| crystal | space group | case | functional | result |
|---|---|---|---|---|
| monoclinic Mo₃Ti₄ | Cm, #8 | biaxially strained by -1% in the (010) plane | DFT-r2SCAN | first-shell Mo bond distance (max.) 3.317 angstrom; out-of-plane strain normal to (010) 0.819 % |
| monoclinic MoSr₃O₆ | C2/m, #12 | -1.5% strain applied along the [010] axis | DFT-HSE06 | first-shell Mo bond distance (max.) 1.920 angstrom; mean lateral strain ε_lat 0.419 % |
| orthorhombic SnMo₄V | Cmmm, #65 | at 3 GPa | DFT-r2SCAN | first-shell Mo bond distance (max.) 3.263 angstrom; ΔV/V -1.288 % |
| orthorhombic Ni₂Ru₃Mo | Amm2, #38 | +2% strain applied along the [100] axis | DFT-r2SCAN | first-shell Mo bond distance (max.) 2.726 angstrom; mean lateral strain ε_lat -0.502 % |